DFT results

PBE gives α-Ta2C (remark: doubtful: it includes the strain energy of another functional's geometry) a heat of formation of -0.64 eV per atom. When Ta2C (P-3m1) is measured, the formation enthalpy is -197.5 kJ/mol, or -0.6823 eV/atom (298 K). PBE predicts that MgGeP2 (I-42d) (remark: doubtful: it includes the strain energy of another functional's geometry) has a heat of formation of -0.33 eV per atom. PBEsol predicts that Zn2STe (R3m) has a heat of formation of -0.53 eV per atom. PBEsol predicts that MnTiSr2O6 (P4/mmm) (remark: not the ground state) has a heat of formation of -2.84 eV per atom.